Calculated properties

Formula; Symmetry; Theory; Formation enthalpy [eV atom⁻¹]
Zn3CuSc6; P21/m; r2SCAN meta-GGA; -0.3
BaRhSn2; Cmcm; r2SCAN meta-GGA; -0.7
Sc2MoGa5; I4mm; r2SCAN meta-GGA; -0.4
LaK2AtO6; Fm-3m; r2SCAN meta-GGA; -1.7
BaCaZnP2; Cmc21; r²SCAN+rVV10; -1.1
AlCu5Pt6; Cmmm; r2SCAN meta-GGA; -0.4
LaZnIn5; P4/mmm; r2SCAN meta-GGA; -0.3
LaAu3Al3; Pmmn; r2SCAN meta-GGA; -0.7
Pt3RuSc4; P4/mmm; r2SCAN meta-GGA; -1.2
UPtRbTe3; Cmcm; r²SCAN+rVV10; -0.9
RhFeNa4O6; C2; r²SCAN+U; -1.6
Zn3Ti; Pmmn; r2SCAN meta-GGA; -0.2